Computed values

With r2SCAN, we obtain for LaCuW2O8 (P-1) a shear modulus of 36.4 GPa, a tensile modulus of 95.6 GPa, a Poisson's ratio σ of 0.31, a density ρ of 6.93 g cm⁻³, a bulk modulus B of 75.8 GPa and an A^U of 2.0.

Calculations on tetragonal ZnSO4 (I-4) with r2SCAN yield a shear modulus of 10.0 GPa, a tensile modulus of 25.5 GPa, a Poisson's ratio σ of 0.27, a density ρ of 2.99 g cm⁻³, a bulk modulus B of 17.6 GPa and an A^U of 1.4. In experiments on ZnSO4 (Pnma), the density is 3.8 g/cm³.

With r2SCAN, we obtain for tetragonal Nb8Co (I4/mmm) a shear modulus of 47.5 GPa, a tensile modulus of 131 GPa, a Poisson's ratio σ of 0.38, a density ρ of 8.59 g cm⁻³, a bulk modulus B of 177 GPa and an A^U of 0.26.

With r2SCAN+U, we obtain for orthorhombic Gd4Mo4O11 (Pbam) a shear modulus of 58.6 GPa, a tensile modulus of 153 GPa, a Poisson's ratio σ of 0.31, a density ρ of 7.65 g cm⁻³, a bulk modulus B of 132 GPa and an A^U of 0.43.

Calculations on CrCoRuSi (F-43m) with r2SCAN yield a shear modulus of 89.8 GPa, a tensile modulus of 241 GPa, a Poisson's ratio σ of 0.34, a density ρ of 8.35 g cm⁻³, a bulk modulus B of 250 GPa and an A^U of 2.2.

Calculations on La2Pd3Ge2 (C2/m) with r2SCAN yield a shear modulus of 33.3 GPa, a tensile modulus of 89.7 GPa, a Poisson's ratio σ of 0.35, a density ρ of 8.51 g cm⁻³, a bulk modulus B of 96.7 GPa and an A^U of 0.93.

With r2SCAN, we obtain for PdSn5 (I4/mcm) a shear modulus of 13.1 GPa, a tensile modulus of 36.4 GPa, a Poisson's ratio σ of 0.39, a density ρ of 7.60 g cm⁻³, a bulk modulus B of 55.6 GPa and an A^U of 2.1.

Calculations on tetragonal YGe2NbO8 (I-4m2) with r2SCAN yield a shear modulus of 84.8 GPa, a tensile modulus of 223 GPa, a Poisson's ratio σ of 0.31, a density ρ of 5.29 g cm⁻³, a bulk modulus B of 195 GPa and an A^U of 1.3.

With r2SCAN, we obtain for tetragonal CaSiN2 (I-42d) a shear modulus of 83.8 GPa, a tensile modulus of 212 GPa, a Poisson's ratio σ of 0.26, a density ρ of 3.33 g cm⁻³, a bulk modulus B of 138 GPa and an A^U of 1.8.

With r2SCAN, we obtain for tetragonal Mg3CuAg4 (I4/mmm) a shear modulus of 26.7 GPa, a tensile modulus of 72.0 GPa, a Poisson's ratio σ of 0.35, a density ρ of 6.95 g cm⁻³, a bulk modulus B of 80.0 GPa and an A^U of 5.5.

With r2SCAN+rVV10, we obtain for monoclinic K3SiS3 (C2/m) a shear modulus of 16.0 GPa, a tensile modulus of 39.9 GPa, a Poisson's ratio σ of 0.25, a density ρ of 2.14 g cm⁻³, a bulk modulus B of 26.0 GPa and an A^U of 0.43.

Calculations on monoclinic Cs2UO2Br4 (P21/c) with r2SCAN+rVV10 yield a shear modulus of 6.1 GPa, a tensile modulus of 16.1 GPa, a Poisson's ratio σ of 0.32, a density ρ of 4.82 g cm⁻³, a bulk modulus B of 14.9 GPa and an A^U of 0.64.